formula, space group, method, remark, result, experimental value
SnIn₆Ag, P4/mmm, r²SCAN, -, mass per unit volume 7.624 g/cm^3; average distance from each atom to its closest neighbor 3.196 angstrom; lattice parameter a 4.520 angstrom; lattice constant c 9.758 angstrom; average of the 12 shortest interatomic distances from the Sn site 3.364 angstrom, -
molybdenum diselenide (MoSe₂), P-6m2, HSE06+D3, -, calculated minimum vertical band gap 2.006 eV; optical transition energy (median) 4.829 eV, "MoSe2 (P63/mmc): smallest direct gap 1.55 eV (single crystal, 300 K, A exciton transition energy, exciton binding not added, piezoreflectance)"
Be₂F₃I, Cm, r²SCAN+D3(BJ), -, calculated minimum vertical band gap 5.551 eV, -
CdZn4Te5, R-3m, HSE06, doubtful: it includes the strain energy of another functional's geometry, formation energy per atom -0.28 eV/atom, -